DFT results

- H$_{2}$ adspecies on the Si termination of tetragonal MoSi$_{2}$(112): rev-vdW-DF2 (remark: this method missed its lab check on binding energies) harmonic free energy of adsorption at 10 Pa (200 °C) 0.63 eV, harmonic free energy of adsorption at 10 Pa (300 °C) 0.76 eV, harmonic free energy of adsorption at 10 Pa (400 °C) 0.89 eV
- CH$_{3}$ adsorbed on the (100) facet of RuAl with Al as the terminating layer: r2SCAN+rVV10//rev-vdW-DF2 (remark: the same calculation in rev-vdW-DF2 missed its lab check on binding energies) harmonic free energy of adsorption at 10 Pa (200 °C) -0.96 eV, harmonic free energy of adsorption at 10 Pa (300 °C) -0.74 eV, harmonic free energy of adsorption at 10 Pa (400 °C) -0.52 eV
- Al(CH$_{3}$CH(CH$_{2}$)CH$_{3}$)Br$_{2}$ adspecies on the Al-terminated (110) surface of Al$_{3}$Ta: optB88-vdW//rev-vdW-DF2 (remark: the same calculation in rev-vdW-DF2 missed its lab check on binding energies) harmonic free energy of adsorption at 10 Pa (200 °C) -0.82 eV, harmonic free energy of adsorption at 10 Pa (300 °C) -0.53 eV, harmonic free energy of adsorption at 10 Pa (400 °C) -0.25 eV
- MoCl$_{5}$/Mo(110): RPBE//rev-vdW-DF2 (remark: the same calculation in rev-vdW-DF2 missed its lab check on binding energies; some starts fell apart, so it may be short-lived) harmonic free energy of adsorption at 10 Pa (200 °C) -2.66 eV, harmonic free energy of adsorption at 10 Pa (300 °C) -2.37 eV, harmonic free energy of adsorption at 10 Pa (400 °C) -2.09 eV
- atomic F adsorbed on Al/Ir-terminated IrAl(110): rev-vdW-DF2 (remark: this method missed its lab check on binding energies) harmonic free energy of adsorption at 10 Pa (200 °C) -3.55 eV, harmonic free energy of adsorption at 10 Pa (300 °C) -3.35 eV, harmonic free energy of adsorption at 10 Pa (400 °C) -3.15 eV
- CH3NH2 adsorbed on Co/Si-terminated CoSi2(110): optB88-vdW//rev-vdW-DF2 (remark: the same calculation in rev-vdW-DF2 missed its lab check on binding energies) harmonic free energy of adsorption at 10 Pa (200 °C) 0.04 eV, harmonic free energy of adsorption at 10 Pa (300 °C) 0.29 eV, harmonic free energy of adsorption at 10 Pa (400 °C) 0.53 eV
- HCHO adsorbate on a Sc/Si-terminated ScSi(010) slab (bulk axes c < a < b): optB88-vdW//rev-vdW-DF2 (remark: the same calculation in rev-vdW-DF2 missed its lab check on binding energies) harmonic free energy of adsorption at 10 Pa (200 °C) -0.99 eV, harmonic free energy of adsorption at 10 Pa (300 °C) -0.74 eV, harmonic free energy of adsorption at 10 Pa (400 °C) -0.49 eV
- CpH adsorbed on Si-terminated TiSi(210) (axes b < c < a): r2SCAN+rVV10//rev-vdW-DF2 (remark: the same calculation in rev-vdW-DF2 missed its lab check on binding energies) harmonic free energy of adsorption at 10 Pa (200 °C) 0.35 eV, harmonic free energy of adsorption at 10 Pa (300 °C) 0.63 eV, harmonic free energy of adsorption at 10 Pa (400 °C) 0.90 eV
- SiH2Cl2 adsorbed on Si/Ti-terminated C54-TiSi2(131) (axes a < b < c): RPBE//rev-vdW-DF2 (remark: the same calculation in rev-vdW-DF2 missed its lab check on binding energies; some starts fell apart, so it may be short-lived) harmonic free energy of adsorption at 10 Pa (200 °C) 0.55 eV, harmonic free energy of adsorption at 10 Pa (300 °C) 0.80 eV, harmonic free energy of adsorption at 10 Pa (400 °C) 1.04 eV
- CH2NH adsorbed on Cu(111): r2SCAN+rVV10//rev-vdW-DF2 (remark: the same calculation in rev-vdW-DF2 missed its lab check on binding energies) harmonic free energy of adsorption at 10 Pa (200 °C) 0.26 eV, harmonic free energy of adsorption at 10 Pa (300 °C) 0.49 eV, harmonic free energy of adsorption at 10 Pa (400 °C) 0.71 eV
- SiH$_{2}$(CH$_{3}$)$_{2}$/Ni(111): r2SCAN+rVV10//rev-vdW-DF2 (remark: the same calculation in rev-vdW-DF2 missed its lab check on binding energies; some starts fell apart, so it may be short-lived) harmonic free energy of adsorption at 10 Pa (200 °C) 0.69 eV, harmonic free energy of adsorption at 10 Pa (300 °C) 0.90 eV, harmonic free energy of adsorption at 10 Pa (400 °C) 1.11 eV
- CH3CHO adsorbed on Rh(111): r2SCAN+rVV10//rev-vdW-DF2 (remark: the same calculation in rev-vdW-DF2 missed its lab check on binding energies; some starts fell apart, so it may be short-lived; the slab's lower magnetic state isn't used) harmonic free energy of adsorption at 10 Pa (200 °C) 0.08 eV, harmonic free energy of adsorption at 10 Pa (300 °C) 0.35 eV, harmonic free energy of adsorption at 10 Pa (400 °C) 0.62 eV
- PtF$_{6}$ adsorbed at the (011) face of PtSi with Si termination (axis convention b < a < c): rev-vdW-DF2 (remark: this method missed its lab check on binding energies; some starts fell apart, so it may be short-lived) harmonic free energy of adsorption at 10 Pa (200 °C) -5.14 eV, harmonic free energy of adsorption at 10 Pa (300 °C) -4.89 eV, harmonic free energy of adsorption at 10 Pa (400 °C) -4.64 eV
- AlH2Br adsorbed on Al-terminated Al3Ti(110): RPBE//rev-vdW-DF2 (remark: the same calculation in rev-vdW-DF2 missed its lab check on binding energies) harmonic free energy of adsorption at 10 Pa (200 °C) -0.13 eV, harmonic free energy of adsorption at 10 Pa (300 °C) 0.13 eV, harmonic free energy of adsorption at 10 Pa (400 °C) 0.39 eV
- Al(CH$_{3}$)$_{3}$/Ru(10$\bar{1}$5): RPBE//rev-vdW-DF2 (remark: the same calculation in rev-vdW-DF2 missed its lab check on binding energies; some starts fell apart, so it may be short-lived) harmonic free energy of adsorption at 10 Pa (200 °C) -0.21 eV, harmonic free energy of adsorption at 10 Pa (300 °C) 0.06 eV, harmonic free energy of adsorption at 10 Pa (400 °C) 0.32 eV
- NO adsorbed on Ni-terminated δ-Ni$_{2}$Si(100) (axes b < a < c): optB88-vdW//rev-vdW-DF2 (remark: the same calculation in rev-vdW-DF2 missed its lab check on binding energies) harmonic free energy of adsorption at 10 Pa (200 °C) -0.92 eV, harmonic free energy of adsorption at 10 Pa (300 °C) -0.69 eV, harmonic free energy of adsorption at 10 Pa (400 °C) -0.46 eV
- CH$_{3}$I adsorbed on the (111) facet of NiSi$_{2}$ with Si as the terminating layer: rev-vdW-DF2 (remark: this method missed its lab check on binding energies) harmonic free energy of adsorption at 10 Pa (200 °C) 0.71 eV, harmonic free energy of adsorption at 10 Pa (300 °C) 0.92 eV, harmonic free energy of adsorption at 10 Pa (400 °C) 1.13 eV
- CF4 adsorbed on Ir(211): rev-vdW-DF2 (remark: this method missed its lab check on binding energies) harmonic free energy of adsorption at 10 Pa (200 °C) 0.86 eV, harmonic free energy of adsorption at 10 Pa (300 °C) 1.07 eV, harmonic free energy of adsorption at 10 Pa (400 °C) 1.26 eV
- Mo(C$_{6}$H$_{6}$)$_{2}$ adsorbed on the Mo/N-terminated (001) surface of β-Mo$_{2}$N: rev-vdW-DF2 (remark: this method missed its lab check on binding energies) harmonic free energy of adsorption at 10 Pa (200 °C) -0.47 eV, harmonic free energy of adsorption at 10 Pa (300 °C) -0.20 eV, harmonic free energy of adsorption at 10 Pa (400 °C) 0.07 eV
- CH$_{3}$CHCH$_{2}$ adsorbed on Ru/Si-terminated CsCl-type RuSi(110): rev-vdW-DF2 (remark: this method missed its lab check on binding energies) harmonic free energy of adsorption at 10 Pa (200 °C) 0.38 eV, harmonic free energy of adsorption at 10 Pa (300 °C) 0.65 eV, harmonic free energy of adsorption at 10 Pa (400 °C) 0.90 eV
- AlI$_{3}$ adsorbed on the Al/Ni termination of NiAl(110): optB88-vdW//rev-vdW-DF2 (remark: the same calculation in rev-vdW-DF2 missed its lab check on binding energies) harmonic free energy of adsorption at 10 Pa (200 °C) -0.74 eV, harmonic free energy of adsorption at 10 Pa (300 °C) -0.47 eV, harmonic free energy of adsorption at 10 Pa (400 °C) -0.22 eV
- CH3CH2CH3 adsorbed on Si-terminated TaSi2(10-12): rev-vdW-DF2 (remark: this method missed its lab check on binding energies) harmonic free energy of adsorption at 10 Pa (200 °C) 0.73 eV, harmonic free energy of adsorption at 10 Pa (300 °C) 0.93 eV, harmonic free energy of adsorption at 10 Pa (400 °C) 1.14 eV
- HCl adsorbed at the (011) face of IrSi with Si termination (axis convention b < a < c): optB88-vdW//rev-vdW-DF2 (remark: the same calculation in rev-vdW-DF2 missed its lab check on binding energies) harmonic free energy of adsorption at 10 Pa (200 °C) 0.61 eV, harmonic free energy of adsorption at 10 Pa (300 °C) 0.81 eV, harmonic free energy of adsorption at 10 Pa (400 °C) 1.00 eV
- WCl3 adsorbed on W(110): optB88-vdW//rev-vdW-DF2 (remark: the same calculation in rev-vdW-DF2 missed its lab check on binding energies; some starts fell apart, so it may be short-lived) harmonic free energy of adsorption at 10 Pa (200 °C) -4.20 eV, harmonic free energy of adsorption at 10 Pa (300 °C) -3.90 eV, harmonic free energy of adsorption at 10 Pa (400 °C) -3.61 eV
- Al(iPr-amd)(CH3)2 adsorbed on Al-terminated θ-CuAl2(001), iPr-amd: N,N'-diisopropylacetamidinate: r2SCAN+rVV10//rev-vdW-DF2 (remark: the same calculation in rev-vdW-DF2 missed its lab check on binding energies) harmonic free energy of adsorption at 10 Pa (200 °C) 0.62 eV, harmonic free energy of adsorption at 10 Pa (300 °C) 0.98 eV, harmonic free energy of adsorption at 10 Pa (400 °C) 1.35 eV
- WCl3 adsorbed on Si-terminated tetragonal WSi2(112): rev-vdW-DF2 (remark: this method missed its lab check on binding energies) harmonic free energy of adsorption at 10 Pa (200 °C) -3.87 eV, harmonic free energy of adsorption at 10 Pa (300 °C) -3.59 eV, harmonic free energy of adsorption at 10 Pa (400 °C) -3.31 eV